Crystal  System  Theory  Average distance from niobium to the bound phosphoryl oxygen [angstrom]  Average Nb–O distance to the oxo ligands [angstrom]  Mean bond length ⟨Nb–OH⟩ [angstrom]  Mean bond length ⟨Nb–Ow⟩ [angstrom]  Number of hydrogen bonds accepted from the solute by outer-shell water molecules  Count of accepted hydrogen bonds from outer-sphere water
[NbO(HPO4)(OH)2(H2O)]- (solvent: water)  octahedral, singlet, ligand bound by 2 phosphoryl O, protonated at phosphoryl O; ligand, in any protonation state: phosphate  B3LYP-D4/C-PCM with 12 explicit outer waters  2.145  1.739  1.950  2.494  5  6